Calculated properties

Q: What does HSE06 ΔSCF on r2SCAN geometries give for an O atom (neighbours Ga at 1.86 Å (which has 4 O), Zn at 1.96 Å (4 O), Zn at 2.00 Å (4 O), Zn at 2.24 Å (4 O); 2.81 Å from the defect) at interstitial H (charge -1; as H on metal; nearest metals Zn at 1.6 Å, Ga at 2.0 Å, Zn at 3.0 Å, Zn at 3.1 Å and In at 3.2 Å) in low-density amorphous InGaZnO$_{4}$ (5.53 g/cm³) (remark: not checked against measurements; a learned potential made the glass; usually not the lowest form at this charge; without the cell's charged background, about 0.2 eV higher per unit of positive charge)?
A: The core-level O 1s binding-energy shift (relative to its element's mean in the defect-free film) is 0.16 eV.

Q: What does r2SCAN ΔSCF give for interstitial Zr in monoclinic ZrO2 (space group P21/c) (charge +2, atom: O with 4 Zr at 2.12 to 2.23 Å, 2.1 Å from the defect) (remark: such values missed their lab check)?
A: The core-level O 1s binding-energy shift (relative to the same site in the perfect crystal) is 0.75 eV, the core-level O 1s binding-energy shift (relative to the mean over O's sites in the perfect crystal) is 0.53 eV, the initial-state part of the O 1s shift (relative to the same site in the perfect crystal) is 0.87 eV and the final-state (screening) part of the O 1s shift (relative to the same site in the perfect crystal) is -0.12 eV.

Q: What does PBEsol ΔSCF on HSE06 geometries give for an O atom (bonded to 1 Ga at 1.88 Å, 1 Zn at 1.91 Å, 1 Cu at 2.09 Å and 1 In at 2.27 Å; bonded to the added Cu; 3.4 Å into the amorphous InGaZnO4 from the interface) at Cu on Ga's site with added H (charge 0; spin moment 1 μB; 1.6 Å into the amorphous InGaZnO4 from the interface) in a stack of a-Al$_{2}$O$_{3}$-coated a-InGaZnO$_{4}$ (remark: atoms' shifts narrowly missed their lab check; one small model of the interface; the mean of any spin-split line)?
A: The core-level O 1s binding-energy shift (relative to the same atom without the defect) is -0.53 eV.

Task: estimate the r2SCAN ΔSCF on r2SCAN+rVV10 geometries result for an O atom (in C2H5O; bonded to C, and to Si of the surface) of reacted Si(OEt)4 (split into C6H15O3Si (on Si) and C2H5O (on Si)) on clean Si(100)-p(2×2) with buckled dimers (coverage 0.85 per nm²) (remark: not checked against measurements; other products may be lower).
Answer: core-level O 1s binding-energy shift (relative to O bonded to C and Si in gaseous Si(OEt)4) -0.85 eV, initial-state part of the O 1s shift (relative to O bonded to C and Si in gaseous Si(OEt)4) 1.24 eV and final-state (screening) part of the O 1s shift (relative to O bonded to C and Si in gaseous Si(OEt)4) -2.09 eV

Q: What does HSE06 ΔSCF on r2SCAN+rVV10 geometries give for an O atom (bonded to H and C, and to Hf of the surface) of intact adsorbed CF3COOH on OH-terminated amorphous HfO$_{2}$ (6.7 OH nm⁻²) (coverage 0.84 per nm²) (remark: not checked against measurements; one small patch, and a learned potential made the glass; at best metastable, as a reacted form is lower; a bond of the surface opens)?
A: The core-level O 1s binding-energy shift (relative to O bonded to H and C in gaseous CF3COOH) is -3.72 eV.

Task: estimate the LAK ΔSCF on r2SCAN geometries result for an O atom (neighbours In at 2.12 Å (which has 5 O), In at 2.15 Å (5 O), In at 2.24 Å (4 O), In at 2.43 Å (5 O); 2.59 Å from the defect) at interstitial H (charge -1; as H on metal; nearest metals In at 1.9 Å, In at 1.9 Å, In at 2.6 Å, In at 2.6 Å and In at 3.8 Å) in In$_{2}$O$_{3}$ with an amorphous structure (remark: not checked against measurements; a learned potential made the glass; usually not the lowest form at this charge; without the cell's charged background, about 0.2 eV higher per unit of positive charge).
Answer: core-level O 1s binding-energy shift (relative to its element's mean in the defect-free film) -0.02 eV

Q: What does PBEsol ΔSCF on r2SCAN+rVV10 geometries give for an O atom (in C3H9HfO3; bonded to C and Hf; accepting an H bond from O; one of 3 alike) of the adsorbed product of the step O-H* + Hf(OMe)4 → O-Hf(OMe)3* + MeOH on α-cristobalite SiO2(101) with 4.9 single silanols per nm² (coverage 0.61 per nm²) (remark: not checked against measurements; the product may have lower forms)?
A: The core-level O 1s binding-energy shift (relative to O bonded to C and Hf in gaseous Hf(OMe)4) is 0.32 eV.

Task: estimate the r2SCAN ΔSCF result for an O atom (neighbours Zn at 2.03 Å (which has 4 O), In at 2.10 Å (5 O), In at 2.11 Å (6 O), In at 2.17 Å (6 O); 3.94 Å from the defect) at an O vacancy holding one H (charge -1; as H on metal; the missing O was bonded to 1 In and 3 Zn; nearest metals Zn at 1.6 Å, Zn at 1.8 Å, In at 2.0 Å, Zn at 2.2 Å and Zn at 3.1 Å) in a-InGaZnO (In:Ga:Zn = 5:1:6) (remark: not checked against measurements; a learned potential made the glass; it may ionize in a larger cell; metals trap two of the electrons, and in HSE06 such forms are almost never as stable as charge +1; without the cell's charged background, about 0.2 eV higher per unit of positive charge).
Answer: core-level O 1s binding-energy shift (relative to its element's mean in the defect-free film) -0.12 eV

Q: What does r2SCAN ΔSCF give for an O atom (of a hydroxyl; neighbours Zn at 2.04 Å (which has 5 O), Zn at 2.10 Å (4 O), In at 2.32 Å (6 O); H at 0.970 Å; 0.97 Å from the defect) at interstitial H (charge +1; as a hydroxyl; nearest metals Zn at 2.4 Å, Zn at 2.4 Å, Zn at 2.4 Å, In at 2.5 Å and In at 2.7 Å) in amorphous In-Zn mixed oxide with a molar In-to-Zn ratio of 1:3 (remark: a learned potential made the glass; without the cell's charged background, about 0.2 eV higher per unit of positive charge)?
A: The core-level O 1s binding-energy shift (relative to its element's mean in the defect-free film) is 1.49 eV.

Task: estimate the HSE06 ΔSCF on r2SCAN geometries result for an O atom (neighbours Ga at 1.83 Å (which has 4 O), Ga at 1.89 Å (4 O), Ga at 1.92 Å (4 O); 2.22 Å from the defect) at an O vacancy (charge +2; the missing O was bonded to 3 Ga; nearest metals Ga at 2.0 Å, Ga at 2.1 Å, Ga at 2.2 Å, Ga at 2.9 Å and Ga at 3.5 Å) in a-InGaZnO (In:Ga:Zn = 1:4:1) (remark: not checked against measurements; a learned potential made the glass; includes a lasting rearrangement of the glass; without the cell's charged background, about 0.2 eV higher per unit of positive charge).
Answer: core-level O 1s binding-energy shift (relative to its element's mean in the defect-free film) 0.92 eV

Q: What does HSE06 ΔSCF give for an O atom (bonded to 2 Si at 1.61 to 1.64 Å with an angle of 152°; 2.1 Å from the defect's centre; 0.9 Å into the amorphous SiO2 from the interface) at an O vacancy (charge 0; 0.3 Å into the Si from the interface) in a stack of SiO$_{2}$/Si(001) (remark: atoms' shifts narrowly missed their lab check; one small model of the interface)?
A: The core-level O 1s binding-energy shift (relative to the mean line inside the amorphous SiO2 without the defect) is -0.98 eV.

Q: What does HSE06 ΔSCF give for an O atom (bonded to 3 Al at 1.77 to 2.12 Å; 2.8 Å from the defect's centre; 2.7 Å into the amorphous Al2O3 from the interface) at an O vacancy (charge 0; 3.3 Å into the amorphous Al2O3 from the interface) in a stack of Al$_{2}$O$_{3}$ film on a cation-terminated (001) In$_{0.5}$Ga$_{0.5}$As substrate (remark: atoms' shifts narrowly missed their lab check; one small model of the interface; the alloy is an ordered stand-in)?
A: The core-level O 1s binding-energy shift (relative to the mean line inside the amorphous Al2O3 without the defect) is -0.92 eV.

Q: What does r2SCAN ΔSCF give for an added O atom (bonded to 3 Al at 1.75 to 1.91 Å; 3.5 Å into the amorphous Al2O3 from the electrode's outer plane) at interstitial O (3.5 Å into the amorphous Al2O3 from the electrode's outer plane) in a stack of amorphous Al2O3 between Mo(110) electrodes with 6.2 more O per nm² (remark: atoms' shifts narrowly missed their lab check; one small model of the interface; the stack has a lower, rebuilt form; includes a wider rearrangement of the stack; the shift's zero is unsure by a few tenths of an eV)?
A: The core-level O 1s binding-energy shift (relative to the mean line 3 to 5.5 Å from the metal in the amorphous Al2O3 without the defect) is -0.26 eV.

Task: estimate the HSE06 ΔSCF on r2SCAN geometries result for an O atom (of a hydroxyl; neighbours In at 2.28 Å (which has 6 O), In at 2.30 Å (6 O), In at 2.31 Å (6 O); H at 0.977 Å; 0.98 Å from the defect) at interstitial H (charge +1; as a hydroxyl; nearest metals In at 2.6 Å, Zn at 2.7 Å, In at 2.7 Å, Ga at 2.7 Å and In at 2.8 Å) in a-InGaZnO (In:Ga:Zn = 3:1:1) (remark: a learned potential made the glass; without the cell's charged background, about 0.2 eV higher per unit of positive charge).
Answer: core-level O 1s binding-energy shift (relative to its element's mean in the defect-free film) 2.03 eV

Task: estimate the PBEsol ΔSCF on r2SCAN+rVV10 geometries result for an O atom (bonded to C, and to Ru of the surface) of intact adsorbed CO2 on (2×2)-O/Ru(0001) (0.25 ML, hcp hollow) (coverage 0.99 per nm²) (remark: not checked against measurements).
Answer: core-level O 1s binding-energy shift (relative to O bonded to C in gaseous CO2, after adding the adsorbate-free surface's work function) -1.96 eV

Q: What does LAK ΔSCF on r2SCAN geometries give for an O atom (neighbours Ga at 1.88 Å (which has 5 O), In at 2.15 Å (6 O), In at 2.18 Å (5 O); 3.52 Å from the defect) at interstitial H (charge -1; as H on metal; nearest metals Zn at 1.8 Å, In at 1.9 Å, Zn at 2.5 Å, In at 2.7 Å and Ga at 3.3 Å) in a-InGaZnO (In:Ga:Zn = 3:1:2) (remark: not checked against measurements; a learned potential made the glass; usually not the lowest form at this charge; includes a lasting rearrangement of the glass; without the cell's charged background, about 0.2 eV higher per unit of positive charge)?
A: The core-level O 1s binding-energy shift (relative to its element's mean in the defect-free film) is -0.23 eV.